| compound | symmetry | system | theory | remark | result |
|---|---|---|---|---|---|
| GaAlAsSb | R3m | - | PBE+SOC | - | direction-averaged hole mass m$_{h}$ (harmonic mean) 0.104 mₑ |
| In3AlP2As2 | Cm | - | LDA | - | direction-averaged hole mass m$_{h}$ (harmonic mean) 0.101 mₑ |
| AlGa$_{5}$P$_{5}$As | Cm | +1% biaxial strain parallel to (001), zero out-of-plane strain | vdW-DF2 | - | direction-averaged hole mass m$_{h}$ (harmonic mean) 0.244 mₑ |
| Cs$_{2}$ClBr | R$\bar{3}$m | - | PBEsol+D3(BJ) | doubtful | direction-averaged hole mass m$_{h}$ (harmonic mean) 1.722 mₑ |
| Mg6CdZnO8 | P4/mmm | +1% uniaxial strain along [001] | PBE | - | direction-averaged hole mass m$_{h}$ (harmonic mean) 0.637 mₑ |
| ZrO$_{2}$ | P4$_{2}$/nmc | +3.6% uniaxial deformation along [110] | r2SCAN | - | direction-averaged hole mass m$_{h}$ (harmonic mean) 1.366 mₑ |
| 2H-ScCuO$_{2}$ | - | - | PBEsol | doubtful | direction-averaged hole mass m$_{h}$ (harmonic mean) 1.843 mₑ |
| Be$_{2}$K$_{2}$AsP | P$\bar{6}$m2 | - | PBEsol | - | direction-averaged hole mass m$_{h}$ (harmonic mean) 0.355 mₑ; VRH shear modulus G 34.22 GPa; E$_{VRH}$ 81.94 GPa; elastic modulus C$_{11}$ 130.7 GPa; elastic modulus C$_{12}$ 30.02 GPa |
| HgCs$_{2}$S$_{2}$O$_{6}$ | R$\bar{3}$m | - | revPBE | doubtful: it relaxed to a cell whose proportions differ from the given one's by over 8% | direction-averaged hole mass m$_{h}$ (harmonic mean) 8.890 mₑ |
| Mo$_{2}$W$_{2}$S$_{3}$Te$_{5}$ | Pm | - | LDA | - | direction-averaged hole mass m$_{h}$ (harmonic mean) 2.170 mₑ |
| SnTiS$_{4}$ | P3m1 | under an applied pressure of 2 GPa | GLLB-SC | - | direction-averaged hole mass m$_{h}$ (harmonic mean) 0.654 mₑ |
| TiGe$_{3}$O$_{8}$ | C2/m | in the SnGe$_{3}$O$_{8}$ lattice | optB86b-vdW+U | - | direction-averaged hole mass m$_{h}$ (harmonic mean) 1.557 mₑ |